r2SCAN+U run on MnZr(BO3)2 (R-3) finished: compression modulus = 146 GPa
a learned potential, on slabs that it relaxed and DFT didn't run on MgAs2O5 (P-1) finished: mean surface energy γ of the equilibrium morphology (slabs relaxed by ML force field, not by DFT) = 0.43 J/m², area fraction of the dominant facet family in the Wulff shape (MLIP-relaxed slabs, no DFT relaxation) = 44 %, equilibrium morphology flatness from MLFF-optimised slabs without DFT re-optimisation = 1.34, equilibrium morphology elongation (slabs optimised with an ML potential, not with DFT) = 1.21, Wulff particle sphericity Ψ (surface slabs relaxed by a machine-learning force field, not DFT) = 0.82